crystal; symmetry; case; theory; remark; result
orthorhombic MgCdSSe; Pmc2_1; point defect As_{Se}, 1 in 8; HSE06; -; "calculated widest gap in the density of states around EF 1.260 eV; calculated occupied-unoccupied gap 1.260 eV; net spin magnetisation per cell 1 Bohr magnetons; maximum local spin moment 0.457 Bohr magnetons"
PdAu2Al6; Immm; (100) surface, 6.3 Å film; r²SCAN+SOC; doubtful; DOS near EF (about ±0.2 eV) 0.348 states/eV per atom
Sc4AuZnGa2; R-3m; neutral Ga vacancy, 32-atom cell, from the pure elements; r²SCAN+D3(BJ)+SOC; -; formation energy E_f 2.08 eV
tetragonal V2MoCr(1 1 0) slab; P4/mmm; 6.3 Å film; r²SCAN+rVV10; -; workfunction 4.86 eV
MgCd3Te4; Cm; (010) surface, 4.6 Å film; r2SCAN; -; electron affinity χ 3.08 eV
Cd2ZnTe3; C2; -; bond-order (force field); -; average volume per atom 31.7 Å³ per atom
monoclinic Rb4Au2O(0 1 0) slab; C2/m; 8.7 Å film; r2SCAN; -; surface formation energy 0.23 J/m2
tetragonal ZrIr2Pd; P4/mmm; point defect Hf_{Zr}, 1 in 8; PBEsol; -; DOS near EF (about ±0.4 eV) 0.674 states/eV per atom
tetragonal CdZnSnPbAs4; I-4; -; PBEsol+D3(BJ); doubtful: it includes the strain energy of another functional's geometry; formation energy per atom 0.04 eV/atom
monoclinic InB4P5; Cm; neutral point defect In_{P} (next to 3 B), 30-atom cell; HISS; -; DOS near EF (about ±0.4 eV) 0.069 states/eV per atom
trigonal CaPb2Te3; P-3m1; neutral point defect He_{i}, 24-atom cell, from the pure elements; WC; doubtful: it includes the strain energy of another functional's geometry; formation energy E_f 0.73 eV
orthorhombic Pd3Cu13; Amm2; neutral point defect Pd_{Cu} (site 6 of 7), 32-atom cell; LDA; -; DOS near EF (about ±0.4 eV) 0.324 states/eV per atom